shorted metal-ferroelectric-metal structure of Pca2_1 HfO2(001) with O-terminated RuO2(100) as top and bottom electrodes, 8 cation planes thick, rutile RuO2 strained to fit the film, abrupt single-domain model, polarization counted from cubic fluorite, planes counted from the interface that the polarization points away from by r2SCAN+rVV10 (remark: not checked against measurements; an electrode reconstructed) → density of states at the Fermi level in cation plane 7 0.0028 per eV per cation, density of states at the Fermi level in cation plane 8 0.059 per eV per cation
metal-ferroelectric-metal stack of (001)-oriented P4mm BaTiO3 and Ir(001) electrodes at zero bias, 16 cation planes thick, ending in TiO2 below and BaO above, fcc Ir strained to fit the film, abrupt single-domain model, polarized away from the top interface, planes counted from the interface that the polarization points away from by r2SCAN+rVV10 (remark: not checked against measurements) → density of states at the Fermi level in cation plane 7 0.0013 per eV per cation, density of states at the Fermi level in cation plane 8 0.11 per eV per cation, density of states at the Fermi level in cation plane 9 0.0019 per eV per cation, density of states at the Fermi level in cation plane 10 0.18 per eV per cation, density of states at the Fermi level in cation plane 11 0.0028 per eV per cation, density of states at the Fermi level in cation plane 12 0.27 per eV per cation
wurtzite AlN(0001) film sandwiched between O-terminated IrO2(101) electrodes under short-circuit conditions, 8 cation planes thick, rutile IrO2 strained to fit the film, single domain, planes counted from the interface that the polarization points away from by r2SCAN+rVV10 (remark: not checked against measurements; an electrode reconstructed; an interface reacted) → density of states at the Fermi level in cation plane 7 0.0026 per eV per cation, density of states at the Fermi level in cation plane 8 0.0081 per eV per cation
orthorhombic (Pca2_1) Hf0.5Zr0.5O2(001) ferroelectric capacitor with Mo(110) electrodes at zero bias, 8 cation planes thick, ordered alloy, bcc Mo strained to fit the film, abrupt single-domain model, polarization counted from cubic fluorite, polarized from bottom to top, with one O vacancy between cation planes 3 and 4 from the bottom, on a site that is threefold in the bulk, one per 79 Å², neutral cell, planes counted from the interface that the polarization points away from by r2SCAN+rVV10 (remark: not checked against measurements; the defect is spread over several sites) → density of states at the Fermi level in cation plane 7 0.0097 per eV per cation, density of states at the Fermi level in cation plane 8 0.17 per eV per cation
shorted MIM capacitor with a wurtzite AlN(0001) dielectric and W(110) electrodes, 12 cation planes thick, bcc W strained to fit the film, abrupt single-domain model, planes counted from the interface that the polarization points away from by r2SCAN+rVV10 (remark: not checked against measurements) → density of states at the Fermi level in cation plane 7 6.8e-07 per eV per cation, density of states at the Fermi level in cation plane 8 4.8e-06 per eV per cation, density of states at the Fermi level in cation plane 9 4.2e-05 per eV per cation, density of states at the Fermi level in cation plane 10 0.00054 per eV per cation, density of states at the Fermi level in cation plane 11 0.0038 per eV per cation, density of states at the Fermi level in cation plane 12 0.021 per eV per cation
metal-ferroelectric-metal stack of (001)-oriented P4mm BaTiO3 and Rh(001) electrodes at zero bias, 16 cation planes thick, ending in TiO2 below and BaO above, fcc Rh strained to fit the film, abrupt single-domain model, polarized toward the top interface, planes counted from the interface that the polarization points away from by r2SCAN+rVV10 (remark: not checked against measurements) → density of states at the Fermi level in cation plane 7 1.5e-05 per eV per cation, density of states at the Fermi level in cation plane 8 2e-07 per eV per cation, density of states at the Fermi level in cation plane 9 3.1e-06 per eV per cation, density of states at the Fermi level in cation plane 10 6.6e-08 per eV per cation, density of states at the Fermi level in cation plane 11 3.9e-05 per eV per cation, density of states at the Fermi level in cation plane 12 2.5e-06 per eV per cation
shorted metal-ferroelectric-metal structure of Pca2_1 Hf0.5Zr0.5O2(001) with C-terminated TaC(111) as top and bottom electrodes, 8 cation planes thick, ordered alloy, rock-salt TaC strained to fit the film, single domain, polarization counted from cubic fluorite, planes counted from the interface that the polarization points away from by r2SCAN+rVV10 (remark: not checked against measurements; an electrode reconstructed; an interface reacted) → density of states at the Fermi level in cation plane 7 0.0027 per eV per cation, density of states at the Fermi level in cation plane 8 0.034 per eV per cation
WZ GaN(0001) between W-terminated WN(0001) plates with no voltage across them, 8 cation planes thick, NiAs-type WN strained to fit the film, single domain, planes counted from the interface that the polarization points away from by r2SCAN+rVV10 (remark: not checked against measurements; an interface reacted) → density of states at the Fermi level in cation plane 7 0.010 per eV per cation, density of states at the Fermi level in cation plane 8 0.097 per eV per cation
shorted MIM capacitor with a wurtzite Al0.67Sc0.33N(0001) dielectric and Pt(111) electrodes, 8 cation planes thick, ordered alloy with zigzag chains of the rarer cation, fcc Pt strained to fit the film, abrupt single-domain model, with 2/3 N added for each outermost cation at its top interface, polarized away from the top interface, planes counted from the interface that the polarization points away from by r2SCAN+rVV10 (remark: not checked against measurements; an electrode reconstructed) → density of states at the Fermi level in cation plane 7 0.011 per eV per cation, density of states at the Fermi level in cation plane 8 0.018 per eV per cation
a shorted capacitor of wurtzite ZnO (0001) between Pt(111) electrodes, 8 cation planes thick, fcc Pt strained to fit the film, abrupt single-domain model, planes counted from the interface that the polarization points away from by r2SCAN+rVV10 (remark: not checked against measurements) → density of states at the Fermi level in cation plane 7 0.011 per eV per cation, density of states at the Fermi level in cation plane 8 0.045 per eV per cation
metal-ferroelectric-metal stack of (001)-oriented P4mm PbTiO3 and Pt(001) electrodes at zero bias, 17 cation planes thick, ending in TiO2, at -3% biaxial strain, fcc Pt strained to fit the film, abrupt single-domain model, planes counted from the interface that the polarization points away from by r2SCAN+rVV10 (remark: not checked against measurements) → density of states at the Fermi level in cation plane 7 2.8e-07 per eV per cation, density of states at the Fermi level in cation plane 8 9.4e-08 per eV per cation, density of states at the Fermi level in cation plane 9 5.1e-08 per eV per cation, density of states at the Fermi level in cation plane 10 2.5e-07 per eV per cation, density of states at the Fermi level in cation plane 11 1.2e-06 per eV per cation, density of states at the Fermi level in cation plane 12 7e-06 per eV per cation
metal-ferroelectric-metal stack of (001)-oriented P4mm BaTiO3 and Pt(001) electrodes at zero bias, 13 cation planes thick, ending in BaO, fcc Pt strained to fit the film, abrupt single-domain model, planes counted from the interface that the polarization points away from by r2SCAN+rVV10 (remark: not checked against measurements) → density of states at the Fermi level in cation plane 7 7.9e-07 per eV per cation, density of states at the Fermi level in cation plane 8 3.8e-05 per eV per cation, density of states at the Fermi level in cation plane 9 1.5e-06 per eV per cation, density of states at the Fermi level in cation plane 10 0.00039 per eV per cation, density of states at the Fermi level in cation plane 11 0.00013 per eV per cation, density of states at the Fermi level in cation plane 12 0.0065 per eV per cation
WZ GaN(0001) between Ti-terminated TiB2(0001) plates with no voltage across them, 8 cation planes thick, AlB2-type TiB2 strained to fit the film, abrupt single-domain model, planes counted from the interface that the polarization points away from by r2SCAN+rVV10 (remark: not checked against measurements; the electrode is strained by up to 5.2%) → density of states at the Fermi level in cation plane 7 0.0030 per eV per cation, density of states at the Fermi level in cation plane 8 0.0050 per eV per cation
shorted MIM capacitor with a wurtzite AlN(0001) dielectric and Cu(110) electrodes, 8 cation planes thick, fcc Cu strained to fit the film, abrupt single-domain model, planes counted from the interface that the polarization points away from by r2SCAN+rVV10 (remark: not checked against measurements) → density of states at the Fermi level in cation plane 7 0.0061 per eV per cation, density of states at the Fermi level in cation plane 8 0.029 per eV per cation
short-circuited thin-film capacitor of (001)-oriented P4mm BaTiO3 contacted by the VO2 planes of two SrVO3(001) electrodes, 17 cation planes thick, ending in BaO, cubic perovskite SrVO3 strained to fit the film, abrupt single-domain model, planes counted from the interface that the polarization points away from by r2SCAN+rVV10 (remark: not checked against measurements) → density of states at the Fermi level in cation plane 7 4.1e-06 per eV per cation, density of states at the Fermi level in cation plane 8 5.3e-05 per eV per cation, density of states at the Fermi level in cation plane 9 4e-06 per eV per cation, density of states at the Fermi level in cation plane 10 0.00060 per eV per cation, density of states at the Fermi level in cation plane 11 3.5e-05 per eV per cation, density of states at the Fermi level in cation plane 12 0.0059 per eV per cation
a shorted capacitor of tetragonal (P4mm) KNbO3 (001) between TiC(001) electrodes, 17 cation planes thick, ending in NbO2, rock-salt TiC strained to fit the film, abrupt single-domain model, planes counted from the interface that the polarization points away from by r2SCAN+rVV10 (remark: not checked against measurements; the electrode is strained by up to 8.1%) → density of states at the Fermi level in cation plane 7 0.053 per eV per cation, density of states at the Fermi level in cation plane 8 0.0012 per eV per cation, density of states at the Fermi level in cation plane 9 0.11 per eV per cation, density of states at the Fermi level in cation plane 10 0.0024 per eV per cation, density of states at the Fermi level in cation plane 11 0.22 per eV per cation, density of states at the Fermi level in cation plane 12 0.0044 per eV per cation